Relaxed structures from a DFT study of these cases:
- a 2-atom Ir cluster on bare monoclinic ZrO2(-111)
- a single Ir adatom on bare monoclinic ZrO2(-111)
- a 3-atom Ir cluster on bare monoclinic ZrO2(-111)
- a 4-atom Ir cluster on bare monoclinic ZrO2(-111)
- a 5-atom Ir cluster on bare monoclinic ZrO2(-111)
- a 6-atom Ir cluster on bare monoclinic ZrO2(-111)

They can include metastable forms and reference structures, such as a clean host or a free molecule. Learned potentials proposed many of the starting structures, and made any amorphous part.

A slab (Ir6O72Zr36, net moment 2 μB), relaxed in PBEsol with the first 36 atoms held:
114
Lattice="11.9703 0 0 -4.9808 11.1149 0 0 0 27.3" pbc="T T F"
O 8.003 3.232 2
O 2.352 6.937 2
O -3.298 10.642 2
O 10.682 0.442 2.446
O 5.032 4.147 2.446
O -0.619 7.852 2.446
O 4.436 0.532 2.537
O -1.214 4.237 2.537
O 5.106 7.942 2.537
O 8.232 0.659 2.926
Zr 9.528 2.347 2.899
O 2.582 4.364 2.926
Zr 3.877 6.052 2.899
O -3.069 8.069 2.926
Zr -1.773 9.757 2.899
O 1.8 2.027 3.142
O 8.12 5.732 3.142
O 2.47 9.437 3.142
Zr 3.832 2.599 3.155
Zr -1.819 6.304 3.155
Zr 4.501 10.009 3.155
Zr 6.307 0.128 3.431
Zr 0.589 0.353 3.428
Zr 0.657 3.833 3.431
Zr 6.909 4.058 3.428
Zr 6.976 7.538 3.431
Zr 1.258 7.762 3.428
O 5.876 2.143 3.948
O 0.226 5.848 3.948
O 6.546 9.553 3.948
O -0.562 2.257 4.149
O 5.758 5.962 4.149
O 0.108 9.667 4.149
O 8.593 3.098 4.498
O 2.943 6.803 4.498
O -2.708 10.508 4.498
O 3.764 2.94 5.125
O -1.88 6.638 5.133
O 4.432 10.36 5.141
O 6.693 0.189 5.522
O 1.041 3.919 5.505
O 7.35 7.631 5.507
O 0.25 0.31 5.733
O 6.555 4.012 5.72
O 0.918 7.708 5.717
Zr -0.115 5.758 6.036
Zr 5.556 2.059 6.063
Zr 6.176 9.492 6.052
O -1.395 4.182 6.241
O 4.913 7.868 6.195
O 4.266 0.451 6.252
Zr -0.27 2.31 6.31
Zr 6.04 6.001 6.281
Zr 0.396 9.697 6.279
O 9.765 1.732 6.542
Zr 8.594 3.579 6.497
Zr 2.963 7.287 6.474
O -1.585 9.135 6.538
Zr -2.694 10.999 6.478
O 4.089 5.437 6.598
Zr -2.856 7.558 6.727
Zr 8.478 0.166 6.803
Zr 2.814 3.826 6.753
O 8.082 5.605 7.037
O 1.802 1.872 7.075
O 2.44 9.271 7.074
O 7.348 1.986 7.248
O 1.65 5.679 7.299
O -4.011 9.401 7.285
O 4.503 2.949 7.594
O -1.06 6.703 7.637
O 5.207 10.322 7.679
O -0.149 2.825 8.328
O 6.088 6.566 8.33
O 0.337 9.959 8.349
O 8.905 3.745 8.627
O 3.252 7.345 8.622
O -2.407 11.047 8.632
O -3.208 7.457 8.807
O 2.496 3.738 8.892
O 3.028 11.092 8.856
O 6.464 3.901 9.205
Zr 7.796 5.489 9.232
Zr 2.17 9.16 9.224
Zr 1.475 1.779 9.278
O 5.63 1.406 9.367
Zr 2.023 5.745 9.372
Zr -3.661 9.438 9.361
O 9.742 1.618 9.528
Zr 7.655 2.074 9.489
O 0.247 0.151 9.643
Zr 4.542 3.263 9.627
Zr -1.109 7.051 9.6
Zr 5.167 10.748 9.726
Zr -1.322 3.613 9.849
O 0.941 7.571 9.759
Zr -0.619 10.975 9.799
O 0.115 5.22 9.86
Zr 5.059 7.265 9.87
O 6.452 8.882 9.969
O 3.92 5.433 10.246
O -2.315 5.553 10.239
O -1.772 9.071 10.234
O 3.3 1.684 10.329
O 3.951 9.066 10.315
O 0.458 2.602 10.95
O 6.65 6.307 10.944
O 0.998 10.102 10.927
Ir 6.988 0.415 11.677
Ir 7.076 4.78 12.021
Ir -0.964 2.169 12.126
Ir 6.269 2.593 12.135
Ir 8.753 3.058 12.058
Ir 9.24 0.621 12.417

A slab (Ir6O72Zr36, net moment 2 μB), relaxed in rev-vdW-DF2 with the first 36 atoms held:
114
Lattice="11.9703 0 0 -4.9808 11.1149 0 0 0 27.3" pbc="T T F"
O 8.003 3.232 2
O 2.352 6.937 2
O -3.298 10.642 2
O 10.682 0.442 2.446
O 5.032 4.147 2.446
O -0.619 7.852 2.446
O 4.436 0.532 2.537
O -1.214 4.237 2.537
O 5.106 7.942 2.537
O 8.232 0.659 2.926
Zr 9.528 2.347 2.899
O 2.582 4.364 2.926
Zr 3.877 6.052 2.899
O -3.069 8.069 2.926
Zr -1.773 9.757 2.899
O 1.8 2.027 3.142
O 8.12 5.732 3.142
O 2.47 9.437 3.142
Zr 3.832 2.599 3.155
Zr -1.819 6.304 3.155
Zr 4.501 10.009 3.155
Zr 6.307 0.128 3.431
Zr 0.589 0.353 3.428
Zr 0.657 3.833 3.431
Zr 6.909 4.058 3.428
Zr 6.976 7.538 3.431
Zr 1.258 7.762 3.428
O 5.876 2.143 3.948
O 0.226 5.848 3.948
O 6.546 9.553 3.948
O -0.562 2.257 4.149
O 5.758 5.962 4.149
O 0.108 9.667 4.149
O 8.593 3.098 4.498
O 2.943 6.803 4.498
O -2.708 10.508 4.498
O 3.762 2.944 5.14
O -1.884 6.641 5.148
O 4.429 10.367 5.157
O 6.7 0.191 5.538
O 1.048 3.921 5.519
O 7.357 7.632 5.522
O 6.554 4.011 5.744
O 0.914 7.706 5.739
O 0.245 0.308 5.755
Zr 5.557 2.064 6.087
Zr -0.113 5.761 6.059
Zr 6.177 9.496 6.075
O 4.91 7.869 6.208
O 4.266 0.451 6.274
Zr -0.269 2.311 6.335
O -1.399 4.181 6.258
Zr 6.042 6.003 6.305
Zr 0.396 9.698 6.303
Zr 8.595 3.573 6.523
Zr 2.961 7.283 6.496
Zr -2.695 10.993 6.499
O 9.765 1.725 6.576
O 4.089 5.433 6.62
O -1.586 9.129 6.554
Zr 8.473 0.155 6.836
Zr 2.814 3.818 6.782
Zr -2.857 7.549 6.757
O 1.804 1.869 7.103
O 8.085 5.601 7.071
O 2.443 9.271 7.105
O 7.341 1.982 7.294
O 1.643 5.673 7.34
O -4.019 9.396 7.326
O 4.509 2.943 7.637
O -1.054 6.694 7.684
O 5.208 10.307 7.725
O -0.154 2.826 8.363
O 6.082 6.564 8.37
O 0.326 9.94 8.39
O 8.912 3.743 8.671
O 3.257 7.339 8.656
O -2.399 11.042 8.666
O 2.498 3.731 8.94
O -3.205 7.456 8.853
O 3.027 11.087 8.912
Zr 1.475 1.778 9.327
O 6.464 3.9 9.28
Zr 7.798 5.49 9.284
Zr 2.166 9.154 9.276
O 5.631 1.399 9.426
Zr 2.023 5.738 9.428
Zr -3.663 9.436 9.417
O 9.748 1.611 9.606
Zr 7.654 2.066 9.556
O 0.244 0.152 9.698
Zr 4.54 3.252 9.69
Zr -1.11 7.048 9.663
O 0.944 7.566 9.832
Zr 5.163 10.735 9.788
Zr -1.316 3.605 9.917
O 0.115 5.211 9.92
Zr 5.056 7.256 9.933
Zr -0.62 10.961 9.865
O 6.45 8.878 10.034
O 3.916 5.426 10.325
O -2.32 5.553 10.32
O -1.78 9.071 10.317
O 3.294 1.669 10.408
O 3.938 9.051 10.394
O 0.469 2.616 11.003
O 6.661 6.309 11.002
O 1.004 10.097 10.987
Ir 7 0.406 11.779
Ir 7.08 4.793 12.126
Ir -0.933 2.177 12.231
Ir 6.252 2.593 12.247
Ir 8.758 3.055 12.15
Ir 9.269 0.605 12.528

A slab (Ir6O72Zr36, net moment 2 μB), relaxed in PBEsol with the first 36 atoms held:
114
Lattice="11.9703 0 0 -4.9808 11.1149 0 0 0 27.3" pbc="T T F"
O 8.003 3.232 2
O 2.352 6.937 2
O -3.298 10.642 2
O 10.682 0.442 2.446
O 5.032 4.147 2.446
O -0.619 7.852 2.446
O 4.436 0.532 2.537
O -1.214 4.237 2.537
O 5.106 7.942 2.537
O 8.232 0.659 2.926
Zr 9.528 2.347 2.899
O 2.582 4.364 2.926
Zr 3.877 6.052 2.899
O -3.069 8.069 2.926
Zr -1.773 9.757 2.899
O 1.8 2.027 3.142
O 8.12 5.732 3.142
O 2.47 9.437 3.142
Zr 3.832 2.599 3.155
Zr -1.819 6.304 3.155
Zr 4.501 10.009 3.155
Zr 6.307 0.128 3.431
Zr 0.589 0.353 3.428
Zr 0.657 3.833 3.431
Zr 6.909 4.058 3.428
Zr 6.976 7.538 3.431
Zr 1.258 7.762 3.428
O 5.876 2.143 3.948
O 0.226 5.848 3.948
O 6.546 9.553 3.948
O -0.562 2.257 4.149
O 5.758 5.962 4.149
O 0.108 9.667 4.149
O 8.593 3.098 4.498
O 2.943 6.803 4.498
O -2.708 10.508 4.498
O 3.755 2.951 5.1
O -1.884 6.637 5.139
O 4.45 10.366 5.14
O 6.695 0.189 5.519
O 1.016 3.923 5.493
O 7.367 7.622 5.51
O 0.247 0.291 5.728
O 6.565 4.022 5.723
O 0.925 7.725 5.724
Zr -0.13 5.766 6.039
Zr 6.21 9.476 6.037
Zr 5.537 2.072 6.063
O 4.267 0.451 6.234
O 4.919 7.884 6.169
Zr -0.26 2.283 6.288
O -1.383 4.169 6.277
Zr 6.045 5.994 6.277
Zr 0.404 9.705 6.296
Zr 8.615 3.578 6.53
Zr 2.972 7.316 6.47
Zr -2.678 11.011 6.497
O 9.767 1.717 6.577
O 4.083 5.469 6.599
O -1.57 9.13 6.56
Zr 2.791 3.845 6.703
Zr -2.84 7.549 6.742
Zr 8.468 0.166 6.775
O 1.786 1.883 7.034
O 8.11 5.579 7.074
O 2.473 9.306 7.082
O 7.346 1.995 7.212
O 1.632 5.696 7.272
O -3.983 9.394 7.303
O 4.459 3.013 7.516
O -1.071 6.689 7.662
O 5.25 10.324 7.668
O -0.252 2.646 8.337
O 6.127 6.613 8.283
O 0.39 9.974 8.363
O 3.223 7.358 8.615
O 8.893 3.647 8.738
O -2.343 11.076 8.665
O 2.388 3.735 8.835
O -3.18 7.429 8.836
O 8.124 0.06 8.869
O 5.532 1.44 9.113
O 6.341 3.974 9.156
Zr 1.422 1.789 9.33
Zr 7.829 5.517 9.283
Zr 1.946 5.775 9.329
Zr 2.181 9.191 9.255
Zr 7.437 2.066 9.439
Zr -3.59 9.443 9.374
Zr 4.378 3.379 9.563
O 0.293 0.073 9.663
Zr -1.124 7.068 9.652
Zr 5.248 10.605 9.657
O 0.007 5.236 9.836
Zr 5.07 7.202 9.838
O 0.921 7.581 9.757
Zr -0.535 11.021 9.86
Zr -1.134 3.451 10
O 6.496 8.823 9.973
O 10.023 1.447 10.227
O 3.798 5.434 10.174
O -1.726 9.068 10.248
O 3.998 9.055 10.309
O 3.312 1.705 10.517
O -2.428 5.78 10.621
O 0.479 2.673 10.804
O 6.469 6.023 10.81
O 1.108 10.081 10.898
Ir 6.439 3.987 11.324
Ir 8.747 1.883 11.762
Ir 6.813 0.485 11.871
Ir 4.906 2.127 11.896
Ir 8.904 4.302 11.865
Ir 6.95 2.642 13.276

A slab (Ir6O72Zr36, net moment 2 μB), relaxed in rev-vdW-DF2 with the first 36 atoms held:
114
Lattice="11.9703 0 0 -4.9808 11.1149 0 0 0 27.3" pbc="T T F"
O 8.003 3.232 2
O 2.352 6.937 2
O -3.298 10.642 2
O 10.682 0.442 2.446
O 5.032 4.147 2.446
O -0.619 7.852 2.446
O 4.436 0.532 2.537
O -1.214 4.237 2.537
O 5.106 7.942 2.537
O 8.232 0.659 2.926
Zr 9.528 2.347 2.899
O 2.582 4.364 2.926
Zr 3.877 6.052 2.899
O -3.069 8.069 2.926
Zr -1.773 9.757 2.899
O 1.8 2.027 3.142
O 8.12 5.732 3.142
O 2.47 9.437 3.142
Zr 3.832 2.599 3.155
Zr -1.819 6.304 3.155
Zr 4.501 10.009 3.155
Zr 6.307 0.128 3.431
Zr 0.589 0.353 3.428
Zr 0.657 3.833 3.431
Zr 6.909 4.058 3.428
Zr 6.976 7.538 3.431
Zr 1.258 7.762 3.428
O 5.876 2.143 3.948
O 0.226 5.848 3.948
O 6.546 9.553 3.948
O -0.562 2.257 4.149
O 5.758 5.962 4.149
O 0.108 9.667 4.149
O 8.593 3.098 4.498
O 2.943 6.803 4.498
O -2.708 10.508 4.498
O 3.755 2.955 5.117
O -1.888 6.638 5.154
O 4.445 10.37 5.156
O 6.699 0.191 5.534
O 1.025 3.925 5.509
O 7.371 7.627 5.525
O 6.562 4.02 5.744
O 0.918 7.718 5.745
O 0.24 0.289 5.752
Zr 5.543 2.076 6.084
Zr -0.126 5.77 6.061
Zr 6.208 9.481 6.059
O 4.916 7.881 6.19
O 4.265 0.451 6.261
Zr -0.262 2.287 6.315
O -1.388 4.17 6.293
Zr 6.045 5.996 6.304
Zr 0.399 9.702 6.32
Zr 8.61 3.575 6.55
Zr 2.969 7.306 6.492
Zr -2.683 11.006 6.521
O 9.763 1.71 6.606
O 4.085 5.457 6.625
O -1.578 9.127 6.575
Zr 2.793 3.827 6.741
Zr 8.457 0.154 6.804
Zr -2.845 7.542 6.772
O 1.786 1.88 7.064
O 8.106 5.581 7.103
O 2.467 9.297 7.105
O 7.342 1.993 7.261
O 1.629 5.685 7.315
O -3.999 9.391 7.346
O 4.471 2.989 7.567
O -1.063 6.688 7.704
O 5.242 10.307 7.717
O 6.114 6.598 8.334
O -0.256 2.658 8.375
O 0.365 9.946 8.404
O 3.232 7.351 8.652
O -2.357 11.074 8.704
O 8.906 3.673 8.775
O 8.092 0.03 8.912
O 2.4 3.721 8.895
O -3.18 7.431 8.882
O 5.568 1.429 9.226
O 6.365 3.956 9.232
Zr 7.824 5.517 9.338
Zr 2.171 9.182 9.306
Zr 1.406 1.793 9.393
Zr 1.96 5.764 9.385
Zr -3.605 9.441 9.433
Zr 7.508 2.058 9.52
Zr 4.402 3.344 9.634
O 0.262 0.081 9.733
Zr -1.118 7.072 9.706
Zr 5.221 10.608 9.712
O 0.927 7.571 9.834
O 0.016 5.229 9.88
Zr 5.069 7.192 9.913
Zr -0.544 11.008 9.921
Zr -1.156 3.482 10.048
O 6.489 8.817 10.042
O 9.873 1.489 10.19
O 3.805 5.424 10.256
O -1.74 9.071 10.33
O 3.983 9.051 10.389
O 3.297 1.686 10.579
O -2.416 5.762 10.666
O 0.434 2.653 10.876
O 6.49 6.024 10.89
O 1.105 10.075 10.957
Ir 6.445 3.966 11.441
Ir 8.737 1.862 11.901
Ir 6.797 0.456 12.009
Ir 4.884 2.115 12.023
Ir 8.938 4.289 11.969
Ir 6.923 2.622 13.433
